DFT results

crystal	symmetry	system	functional	result
Tl$_6$Cd$_2$Br$_3$Cl$_7$	Cm	(11$\bar{1}$) slab	r2SCAN+rVV10	specific surface energy 0.28 J/m^2
MoRuB8	Pmma	-	r²SCAN	shear modulus G 217 GPa; Young's modulus 521 GPa
AgIn$_3$Te$_2$Se$_3$	P1	neutral Ag vacancy ($\mathrm{V_{Ag}}$)	r2SCAN+rVV10	vacancy-induced Δμ$_{tot}$ 0.00 Bohr magnetons
TlNbO$_4$	P2/c	neutral O vacancy ($\mathrm{V_{O}}$), O-rich	HSE06	energy of formation 2.10 eV
InGaS$_2$	Pmn2$_1$	-	r²SCAN	ρ 4.44 g cm⁻³; decomposition energy ΔE$_d$ (compound minus competing phases) 54 meV/atom; cohesive energy (E$_{coh}$) 3.46 eV atom⁻¹
KSr$_{15}$MgAl$_7$Nb$_8$O$_{48}$	R3m	-	r²SCAN	bulk modulus K 176 GPa
S$_3$O$_7$	P1	-	r²SCAN	ΔH$_f$ -1.03 eV atom⁻¹
Ca4Sc7HfZr4AsS23	P1	-	DD-r2SCANH with spin-orbit coupling	calculated E$_{gap}$ 2.08 eV
PdSiSe	P2$_1$3	-	r²SCAN	ΔH$_f$ -0.42 eV atom⁻¹
Ru8B3	P63/mmc	(0001) surface	r²SCAN	ΔE_N* (r2SCAN) -1.36 eV; ΔE_O* (r2SCAN) -0.98 eV; E$_{ads}$(N) − E$_{ads}$(O) (r2SCAN) -0.38 eV
MnTiN2	R-3m	-	r²SCAN	average volume per atom 9.5 Å³ per atom
Sb$_2$Po$_3$	C2/m	-	r2SCAN+D4	ΔH$_f$ -0.04 eV atom⁻¹